formula & symmetry & system & functional & remark & result \\
\hline
RbTiPBr2 & P-6m2 & - & GGA-PBE & - & density of states within about 0.4 eV of the Fermi energy 0.298 states/eV per atom \\
Fe2Co2PtNi & P4mm & neutral Ni vacancy, 24-atom cell & vdW-DF-C09 & - & density of states within about 0.4 eV of the Fermi energy 0.885 states/eV per atom; spin polarisation of the electronic states near the Fermi level -52.37 %; net μ_spin per cell 39.5 Bohr magnetons; largest on-site spin moment 2.884 Bohr magnetons \\
HfTi3CN & Amm2 & - & GGA-PBEsol & - & density of states within about 0.4 eV of the Fermi energy 0.569 states/eV per atom \\
Pt4GeSi & Cmmm & neutral Si-on-Ge antisite, 24-atom cell & GGA-PBE & - & density of states within about 0.4 eV of the Fermi energy 0.278 states/eV per atom \\
GeSi2C2Sn & P3m1 & neutral Ge vacancy, 24-atom cell & r²SCAN & - & density of states within about 0.4 eV of the Fermi energy 0.178 states/eV per atom \\
ScCoTe & P-43m & - & GGA-PBEsol & doubtful: the average over energy may be far from the value at the Fermi level itself, and can even change the other way & density of states within about 0.4 eV of the Fermi energy 0.607 states/eV per atom \\
WMoB & P3m1 & - & r²SCAN & - & density of states within about 0.4 eV of the Fermi energy 0.376 states/eV per atom \\
rock-salt LaSb & Fm-3m & - & r²SCAN & - & density of states within about 0.4 eV of the Fermi energy 0.106 states/eV per atom \\
TiVS4 & P-3m1 & substitutional aluminum impurity at the vanadium site, under -2.4% of biaxial strain in the (0001) plane, 1 in 4 & LDA & - & density of states within about 0.4 eV of the Fermi energy 0.411 states/eV per atom; largest on-site spin moment 0.000 Bohr magnetons \\
CoNi4Si10 & Immm & substitutional copper impurity at the nickel site (site 1 of 2), 25% Cu & r²SCAN & - & density of states within about 0.4 eV of the Fermi energy 0.249 states/eV per atom \\
NbMoS2Se2 & P-6m2 & - & LAK & - & density of states within about 0.4 eV of the Fermi energy 0.473 states/eV per atom \\
SrPtSi & P2_13 & substitutional calcium impurity at the strontium site, 12.5% Ca & GGA-PBE & - & density of states within about 0.4 eV of the Fermi energy 0.270 states/eV per atom \\